According to r2SCAN, IrSi2 in Cmce has an ε2^inter(0.5 eV) of 53, an ε2^inter(0.75 eV) of 23, an ε2^inter(1 eV) of 12, an ε2^inter(1.25 eV) of 10, an ε2^inter(1.5 eV) of 9.5 and an ε2^inter(2 eV) of 12.

According to r2SCAN, La3Pd2In9 in Immm has an ε2^inter(0.5 eV) of 53, an ε2^inter(0.75 eV) of 40, an ε2^inter(1 eV) of 35, an ε2^inter(1.25 eV) of 33, an ε2^inter(1.5 eV) of 33 and an ε2^inter(2 eV) of 23.

According to r2SCAN, orthorhombic LaRh2Sn in Pmmn has an ε2^inter(0.5 eV) of 35, an ε2^inter(0.75 eV) of 40, an ε2^inter(1 eV) of 43, an ε2^inter(1.25 eV) of 33, an ε2^inter(1.5 eV) of 24 and an ε2^inter(2 eV) of 18.

According to r2SCAN, CaNi4Ga8 in I4/mmm has an ε2^inter(0.5 eV) of 64, an ε2^inter(0.75 eV) of 54, an ε2^inter(1 eV) of 46, an ε2^inter(1.25 eV) of 32, an ε2^inter(1.5 eV) of 23 and an ε2^inter(2 eV) of 16.

At the r2SCAN+rVV10 level, tetragonal Sr2Pt4SnBi3 in P-4m2 shows an ε2^inter(3 eV) of 8.7 and an ε2^inter(5 eV) of 7.9.

At the r2SCAN level, rhombohedral Sc4CuZnAl2 in R-3m shows an ε2^inter(3 eV) of 11 and an ε2^inter(5 eV) of 8.0.

According to r2SCAN, cubic RbLi4Cu3F12 in Im-3 has an ε2^inter(0.5 eV) of 0.00, an ε2^inter(0.75 eV) of 0.00, an ε2^inter(1 eV) of 0.15, an ε2^inter(1.25 eV) of 0.16, an ε2^inter(1.5 eV) of 0.08 and an ε2^inter(2 eV) of 0.07.

At the r2SCAN level, tetragonal SrSc2In3 in P4/mmm shows an ε2^inter(3 eV) of 11 and an ε2^inter(5 eV) of 7.9.

At the r2SCAN level, ScCu4Ag in F-43m shows an ε2^inter(3 eV) of 11 and an ε2^inter(5 eV) of 6.7.

According to r2SCAN, trigonal AgGa7Al3 in P3m1 has an ε2^inter(3 eV) of 12 and an ε2^inter(5 eV) of 2.4.

At the r2SCAN level, hexagonal Nb5Pt3O in P63/mcm shows an ε2^inter(0.5 eV) of 109, an ε2^inter(0.75 eV) of 71, an ε2^inter(1 eV) of 46, an ε2^inter(1.25 eV) of 33, an ε2^inter(1.5 eV) of 31 and an ε2^inter(2 eV) of 26.

At the r2SCAN level, tetragonal Mg2Ru5AlP2 in P4/mbm shows an ε2^inter(0.5 eV) of 69, an ε2^inter(0.75 eV) of 26, an ε2^inter(1 eV) of 19, an ε2^inter(1.25 eV) of 16, an ε2^inter(1.5 eV) of 14 and an ε2^inter(2 eV) of 13.

At the r2SCAN level, orthorhombic Ru3RhGa4 in Pmmm shows an ε2^inter(0.5 eV) of 74, an ε2^inter(0.75 eV) of 22, an ε2^inter(1 eV) of 11, an ε2^inter(1.25 eV) of 7.3, an ε2^inter(1.5 eV) of 5.5 and an ε2^inter(2 eV) of 8.5.

According to r2SCAN, tetragonal Zr2As3Se in P4mm has an ε2^inter(3 eV) of 17 and an ε2^inter(5 eV) of 15.

At the r2SCAN level, MgNiIrZn in F-43m shows an ε2^inter(3 eV) of 8.8 and an ε2^inter(5 eV) of 7.7.

At the r2SCAN+rVV10 level, La2NiSb4 in P-4m2 shows an ε2^inter(3 eV) of 11 and an ε2^inter(5 eV) of 8.9.

According to r2SCAN, orthorhombic TbPdGa2 in Cmcm has an ε2^inter(0.5 eV) of 32, an ε2^inter(0.75 eV) of 28, an ε2^inter(1 eV) of 34, an ε2^inter(1.25 eV) of 31, an ε2^inter(1.5 eV) of 24 and an ε2^inter(2 eV) of 17.

According to r2SCAN, hexagonal Sc3Rh2IrSn3 in P-62m has an ε2^inter(3 eV) of 16 and an ε2^inter(5 eV) of 10.

At the r2SCAN+rVV10 level, orthorhombic Tb4SiBr6 in Pbam shows an ε2^inter(0.5 eV) of 0.11, an ε2^inter(0.75 eV) of 0.98, an ε2^inter(1 eV) of 1.4, an ε2^inter(1.25 eV) of 0.34, an ε2^inter(1.5 eV) of 0.27 and an ε2^inter(2 eV) of 3.2.

According to r2SCAN, monoclinic Sr2ZnGa2 in C2/m has an ε2^inter(3 eV) of 11 and an ε2^inter(5 eV) of 4.4.

According to r2SCAN+rVV10, tetragonal Mg2SnBi in P4/mmm has an ε2^inter(0.5 eV) of 37, an ε2^inter(0.75 eV) of 18, an ε2^inter(1 eV) of 10, an ε2^inter(1.25 eV) of 8.0, an ε2^inter(1.5 eV) of 4.7 and an ε2^inter(2 eV) of 4.7.

At the r2SCAN level, Sc2IrGa in P4/mmm shows an ε2^inter(0.5 eV) of 13, an ε2^inter(0.75 eV) of 20, an ε2^inter(1 eV) of 27, an ε2^inter(1.25 eV) of 32, an ε2^inter(1.5 eV) of 36 and an ε2^inter(2 eV) of 20.

At the r2SCAN level, tetragonal CaZr4Ir5 in P4/mmm shows an ε2^inter(0.5 eV) of 98, an ε2^inter(0.75 eV) of 50, an ε2^inter(1 eV) of 34, an ε2^inter(1.25 eV) of 22, an ε2^inter(1.5 eV) of 17 and an ε2^inter(2 eV) of 11.

According to r2SCAN, Zr3Ni3Ga8 in C2/m has an ε2^inter(3 eV) of 20 and an ε2^inter(5 eV) of 12.

At the r2SCAN level, orthorhombic Sr5Rh14B10 in Fmmm shows an ε2^inter(0.5 eV) of 59, an ε2^inter(0.75 eV) of 39, an ε2^inter(1 eV) of 30, an ε2^inter(1.25 eV) of 25, an ε2^inter(1.5 eV) of 20 and an ε2^inter(2 eV) of 17.

According to r2SCAN, cubic Sc4IrAl12 in Im-3m has an ε2^inter(3 eV) of 16 and an ε2^inter(5 eV) of 9.8.

According to r2SCAN, tetragonal ScAg2 in I4/mmm has an ε2^inter(3 eV) of 8.6 and an ε2^inter(5 eV) of 7.2.

At the r2SCAN+rVV10 level, Ge5Te6 in R-3m shows an ε2^inter(3 eV) of 21 and an ε2^inter(5 eV) of 4.5.

According to r2SCAN, tetragonal Au6ZnBi in P4/mmm has an ε2^inter(0.5 eV) of 120, an ε2^inter(0.75 eV) of 69, an ε2^inter(1 eV) of 40, an ε2^inter(1.25 eV) of 36, an ε2^inter(1.5 eV) of 27 and an ε2^inter(2 eV) of 15.

According to r2SCAN, orthorhombic Sr2PtSi3 in Fmmm has an ε2^inter(3 eV) of 12 and an ε2^inter(5 eV) of 5.7.

At the r2SCAN level, triclinic RhInGa3 in P1 shows an ε2^inter(3 eV) of 15 and an ε2^inter(5 eV) of 6.5.

According to r2SCAN, cubic NbFe4Ir in F-43m has an ε2^inter(0.5 eV) of 92, an ε2^inter(0.75 eV) of 70, an ε2^inter(1 eV) of 41, an ε2^inter(1.25 eV) of 30, an ε2^inter(1.5 eV) of 36 and an ε2^inter(2 eV) of 33.